Calculated properties

crystal, symmetry, case, functional, remark, result
"first transition state in the aqueous cleavage of the Si-O bond of Si-OH at a corner of the cage Si4O6, whose other corners bear H (a cluster model of SiO2) by water (helped by H3PO4)", -, "3 further explicit waters, etchant at 1 mol/L, associative path; at this point: Si-O forms", ωB97M-V/SMD//B3LYP-D4, -, Si-O Wiberg bond order (bond to the leaving group) 0.84; intrinsic atomic orbital charge on the central Si 1.88 e; intrinsic atomic orbital charge on the leaving O -0.87 e; Si-O Wiberg bond order (forming bond) 0.18
reaction Cu(dmap)2* → Cu(CH3N(CH3)CH2C(CH3)O)(dmap)* + H* on Al-terminated θ-CuAl2(001) precovered with 2.7 CH3CH(CH2)CH3 per nm², -, "1.83 nm² cell, dmap: 1-dimethylamino-2-propoxide", rev-vdW-DF2, "this method missed its lab check on clean surfaces' barriers; the surface itself rearranges; the layer rearranges into a higher form than its reference, and a lower one may exist; the search may have missed a lower arrangement of the layer", activation barrier from the adsorbed reactant 1.31 eV
amorphous InGaZnO4 with 6.9 OH per nm², -, "band of the O-H stretch of weakly hydrogen-bonded OH bonded to Ga (one mode per cell) at the reacting site after the step O-ZrCl3* + H2O → O-ZrCl2(OH)* + HCl (earlier: ZrCl4 binds at O-H and loses Cl as HCl), 1.2 nm² cell", PBEsol, "such values missed their lab check in r2SCAN+rVV10; one small patch, and a learned potential made the glass; other bonds also changed, which the equation doesn't show; the product may have lower forms", harmonic wavenumber 3441 cm-1
bare 4H-SiC(11-20), -, "etch step Cl2(g) → 2 Cl (each on 1 Si) (Cl2 breaking its Cl-Cl bond), 1.07 nm² cell", r²SCAN+rVV10, the saddle may be that of another motion, Bader charge of the reacting Si atom at the transition state 2.90 e
O_i in a-Ga-Zn-O (Ga:Zn = 2:1), -, "charge state -1, O–Ga bond length 1.84 Å, O–Zn bond lengths 2.06 and 2.26 Å", r²SCAN, a learned potential made the glass; a lower form of another sort isn't counted; the holes would rather be in the valence band, Bader charge of that O -0.96 e
OH adsorbed on Rh(211) precovered with 7.5 C per nm², -, 1.07 nm² cell, r²SCAN+rVV10//rev-vdW-DF2, the same calculation in rev-vdW-DF2 missed its lab check on clean surfaces; the surface itself rearranges; the search may have missed a lower arrangement of the layer; may include a further rebuilding of the surface; the slab's lower magnetic state isn't used, formation energy (against H2O(g) and H2(g)) -0.31 eV; change in adsorption energy from the clean surface (positive if weaker) 0.39 eV
Ni2Al3, "P-3m1, no. 164", "argon diffusing interstitially, 2D migration within the (001) plane, highest saddle point, Ar with 8 Al + 4 Ni neighbours, host Al relaxed off-site", r²SCAN, -, vibrational energy ħω of Ar in the fixed host (lower of two modes across the path) 25 meV; vibrational energy ħω of Ar in the fixed host (higher of two modes across the path) 32 meV
ordered Hf0.5Zr0.5O2, "Pc, no. 7", "pair made of a nitrogen dopant on an oxygen site and an aluminum dopant on a hafnium site, polar orthorhombic phase, Hf and Zr in alternate (001) planes, charge +3, spin 1/2, on the O site with 2 Hf and 1 Zr at a mean 2.11 Å, about C1 symmetry, nucleus: N with 2 O at 1.32 to 1.34 Å and 1 Al at 1.94 Å, part of the defect and with the most spin", r²SCAN on HSE06 geometries, in a test radical the isotropic part was over 25% off the all-electron value, isotropic ¹⁴N hyperfine coupling a 54.9 MHz; axial ¹⁴N hyperfine coupling b (A∥ = a + 2b) 35.0 MHz
β-Ga2O3, C2/m, "interstitial O, net spin 1 μB at charge -1 and 0 μB at charge -2, in a metastable form at charge -2", r²SCAN, one charge is never the lowest (negative U); a lower electronic state was found; such energies were too low in their lab check, vertical photoionization energy (electron release from charge -2) 2.35 eV
"transfer of one iodine atom from AlI3* to the surface, leaving AlI2*, on Al/Ni-terminated NiAl(110) with Ni preadsorbed at an areal density of 22.4 nm⁻²", -, 0.94 nm² of surface per periodic cell, optB88-vdW//rev-vdW-DF2, the same calculation in rev-vdW-DF2 missed its lab check on clean surfaces' barriers; no saddle was found on the path; a reactant or product has no intact minimum, energy of the proposed path's top relative to the gas-phase reactant -3.66 eV
wurtzite gallium mononitride, -, "pair made of a scandium dopant on a gallium site and a fluorine dopant on a nitrogen site, charge 0, atom: Sc with 3 N at 2.04 to 2.09 Å and 1 F at 2.05 Å, part of the defect", PBEsol ΔSCF on r²SCAN geometries, "such values missed their lab check, which had only other elements", core-level Sc 2p binding-energy shift (relative to Sc on Ga's site at charge 0) 0.11 eV
encounter complex for gas-phase conversion of TiHBr3 and BH3 into TiH2Br2 and BH2Br by ligand exchange, -, spin multiplicity 1, r²SCAN-D4//ωB97X-D3(BJ), not checked against measurements, enthalpy at 298 K relative to the separated reactants -209.1 kJ/mol
interstitial H atom near the interface of a GeO2 layer on Ge(001), -, "5.0 Å from interface 1 in a-GeO2, bonded to 1 O for q = +1 and to 1 O for q = -1", HSE06, one site in one model; its depth differs with its charge, "net spin moment (charge state +1) 0.00 μB; length of the H atom's shortest bond, to O (charge state +1) 0.984 Å; intrinsic atomic orbital (IAO) charge of the H atom (charge state +1) 0.43 e"
VSi2, P6222, "free-standing 0.61 nm diameter [0001] nanowire, 15 atoms per repeat, as V5Si10, 300 K, current along the wire", RPBE on rescaled r²SCAN geometries, "not checked against measurements; partly reconstructed from the ideal cut; functionals differ widely on its moments; its moments gain little, and may vanish with more k-points", ballistic conductance (Fermi level shifted by -0.2 eV) 1.17 G₀; ballistic conductance (Fermi level shifted by -0.1 eV) 1.34 G₀; ballistic conductance (Fermi level shifted by +0.1 eV) 2.03 G₀; ballistic conductance (Fermi level shifted by +0.2 eV) 1.54 G₀
zinc blende indium monophosphide, "F-43m, no. 216", "antimony dopant on an indium site, ground-state configuration in each charge state", r²SCAN, -, transition level above valence band (+2/+1) 0.54 eV; pressure coefficient of the transition level's height above the valence band (+2/+1) 15 meV/GPa; pressure coefficient of the transition level's depth below the conduction band (+2/+1) 71 meV/GPa
dissociation of [Au(HSO4)(OH)(H2O)2]⁺ into [Au(SO4)(OH)(H2O)2] and H⁺ in aqueous solution, -, "ligand, in any protonation state: sulfate", ωB97M-V/C-PCM//B3LYP-D4 with no outer waters and a literature proton hydration energy, the same calculation in ωB97M-V/SMD missed its lab check, pKa at 25 °C -14.3